{"compound": "dissociative electron attachment to gas-phase YFCl2 yielding YCl2⁻ + F", "method": "r²SCAN-D4//ωB97X-D3(BJ)", "remark": "not checked against measurements", "Eth (thermochemical, 0 K) [eV]": 5.60}
{"compound": "bulk ZrF4", "space_group": "C2/c", "system": "etch reaction ZrF4(s) + CH3CN(g) → ZrF4(CH3CN)(g)", "method": "ωB97M-V//r²SCAN+rVV10", "remark": "only r2SCAN+rVV10 has a lab check's verdict", "energy change of the overall reaction per etched atom [eV]": 1.83}
{"compound": "gas-phase reaction Se(NHtBu)2 → Se(NHtBu) + NHtBu", "method": "a collision-limit estimate on PBE0-D3(BJ)", "remark": "not checked against measurements", "log10(k∞,max/s⁻¹) at 200 °C": -0.9, "log10(k∞,max/s⁻¹) at 300 °C": 3.0, "log10(k∞,max/s⁻¹) at 400 °C": 5.7}
{"compound": "amorphous InGaZnO4 (cooled at 3 K/ps)", "system": "O atom (neighbours Ga at 1.85 Å (which has 4 O), In at 2.13 Å (6 O), In at 2.25 Å (5 O); 2.73 Å from the defect) at an O vacancy (charge +1; the missing O was bonded to 3 In; nearest metals In at 1.8 Å, In at 2.3 Å, In at 2.4 Å, Ga at 2.9 Å and Ga at 3.5 Å)", "method": "r2SCAN", "remark": "a learned potential made the glass; it may ionize in a larger cell; this form is never the stable one in HSE06", "integrated s spin density within the atom's PAW sphere [electrons]": 0.009, "p-orbital spin population in the atom's PAW sphere [electrons]": 0.049}
{"compound": "gas-phase ion-pair formation e⁻ + Si(NH2)(NMe2)3 → Si(NMe2)3⁺ + NH2⁻ + e⁻", "method": "PBE0-D3(BJ)//ωB97X-D3(BJ)", "remark": "not checked against measurements", "Eth (thermochemical, 0 K) [eV]": 8.98}
{"compound": "reaction C2H4* → 2 CH2* on Si-terminated C54-TiSi2(111)", "method": "harmonic transition-state theory on optB88-vdW//rev-vdW-DF2", "remark": "the same calculation in rev-vdW-DF2 missed its lab check on barriers", "log10 of the forward rate constant in s⁻¹ at 200 °C": 1.2, "log10 of the forward rate constant in s⁻¹ at 300 °C": 3.3, "log10 of the forward rate constant in s⁻¹ at 400 °C": 4.9, "300 °C reverse rate constant per site at unit coverages, log10(k/s⁻¹)": 4.9, "log10 γ at 300 °C, γ = reaction probability per gas-surface collision": -7.3}
{"compound": "gas-phase reaction Si(nBu)(NMe2)3 → Si(NMe2)3 + nBu", "method": "ωB97M(2)//PBE0-D3(BJ)", "BDE at 298 K [kJ mol⁻¹]": 379.7}
{"compound": "single gas-phase pair of neutral Si and Rh atoms", "system": "lowest electronic state found, classical scattering by the repulsive part of the potential, Si striking Rh at rest, by laboratory energy", "method": "scalar-relativistic r²SCAN", "remark": "not checked against measurements", "stopping cross section due to elastic nuclear collisions at 127 eV [eV Å²]": 153, "stopping cross section due to elastic nuclear collisions at 382 eV [eV Å²]": 289, "stopping cross section due to elastic nuclear collisions at 1273 eV [eV Å²]": 486, "stopping cross section due to elastic nuclear collisions at 3819 eV [eV Å²]": 701}